At the DFT (r2SCAN) level, BeAg₂SnS₄ in I4̄ shows an electron band mass of 0.21 mₑ.